Q: What does r2SCAN give for Ba8InMg2Sn (I4/mmm)?
A: The cell volume per atom is 49 Å^3/atom.

Q: What does HSE06 give for Pb5S4SeSnTe (Pm)?
A: The calculated energy band gap is 0.8 eV.

Q: What does r²SCAN+D3(BJ) give for PtS3SeTi (Cm)?
A: The lattice constant a is 12.62 Å, the b lattice parameter is 3.496 Å, the c-axis lattice parameter is 5.859 Å, the crystallographic density Dx is 5.887 g/cc, the average nearest-neighbour interatomic distance is 2.375 Å and the average bond length from Se to its 3 closest atoms is 2.538 Å.

Task: estimate the r²SCAN+rVV10 result for Y2Ni4Ga3Si (P-4m2).
Answer: electronic DOS in a window of about ±0.4 eV centered on the Fermi energy 0.586 states/eV per atom